First-principles data

r²SCAN predicts that a free-standing 1.18 nm thick (001) film of NbAs in I41md (8 atomic layers, unlike faces with the top one Nb-terminated, 300 K, current along the less conductive in-plane <100> axis, by projection on atomic spheres) (remark: magnetic here, unlike the bulk, perhaps spuriously) has a fraction of the ballistic conductance carried by layer 1 from the top (Nb) of 31.9 %, a fraction of the ballistic conductance carried by layer 2 from the top (As) of 2.5 %, a fraction of the ballistic conductance carried by layer 3 from the top (Nb) of 17.1 %, a fraction of the ballistic conductance carried by layer 4 from the top (As) of 2.1 %, a fraction of the ballistic conductance carried by layer 5 from the top (Nb) of 14.7 % and a fraction of the ballistic conductance carried by layer 6 from the top (As) of 2.5 %.
r²SCAN gives a freestanding 2.39 nm thick membrane with (0001) surface orientation, made of MoP (molybdenum phosphide) in P-6m2 (15 atomic layers, both faces Mo-terminated, 300 K, current along [11-20], by projection on atomic spheres) a fraction of the ballistic conductance carried by layer 1 from the top (Mo) of 13.2 %, a fraction of the ballistic conductance carried by layer 2 from the top (P) of 0.5 %, a fraction of the ballistic conductance carried by layer 3 from the top (Mo) of 14.4 %, a fraction of the ballistic conductance carried by layer 4 from the top (P) of 0.7 %, a fraction of the ballistic conductance carried by layer 5 from the top (Mo) of 10.4 % and a fraction of the ballistic conductance carried by layer 6 from the top (P) of 0.8 %.
r²SCAN gives a free-standing 0.77 nm thick (100) film of Ir in Fm-3m (4 atomic layers, 300 K, current along [011], by projection on atomic spheres) a fraction of the ballistic conductance carried by layer 1 from the top of 29.7 % and a fraction of the ballistic conductance carried by layer 2 from the top of 20.3 %.
r²SCAN gives a freestanding 1.05 nm thick membrane with (110) surface orientation, made of intermetallic RhAl in Pm-3m (5 atomic layers, with 8 Cl atoms/nm² adsorbed in an ordered layer on the top face, 300 K, current along [001], by projection on atomic spheres) (remark: the adsorbed atoms are so close that they probably repel and overlap) a ballistic conductance fraction on the Cl adatoms of 2.9 %, a fraction of the ballistic conductance carried by layer 1 from the top (Al/Rh) of 21.7 %, a fraction of the ballistic conductance carried by layer 2 from the top (Al/Rh) of 17.4 %, a fraction of the ballistic conductance carried by layer 3 from the top (Al/Rh) of 12.7 %, a fraction of the ballistic conductance carried by layer 4 from the top (Al/Rh) of 16.4 % and a fraction of the ballistic conductance carried by layer 5 from the top (Al/Rh) of 28.9 %.